Computed values

hybrid DFT (HSE06) gives RuSn2 in I4/mcm a theoretical VBM–CBM gap of 0.0 eV. DFT-LDA gives PdNb2O6 in C2/m (remark: doubtful: it includes the strain energy of another functional's geometry) a formation energy per atom of -2.2 eV per atom. hybrid DFT (HSE06) gives LiIn3P2Te2 in P-4m2 a volume of 29 Å³/atom. hybrid DFT (HSE06) gives InAg2Sb in P4/mmm a theoretical VBM–CBM gap of 0.0 eV.